Computed values

compound; symmetry; system; theory; calculated band gap [eV]
AuIn2Sn2Sb; P2/c; 2 + 2 superlattice; GGA-PBEsol; 0.0
VWBC; Pmm2; m/n superlattice, m = 2, n = 2; GGA-PBEsol; 0.0
ZrTiMo₂Mg₂C₂; P3m1; m/n superlattice, m = 2, n = 2; HSE06 hybrid DFT; 0.0
intermetallic MgCoPtIn; P4/mmm; m/n superlattice, m = 2, n = 2; WC; 0.0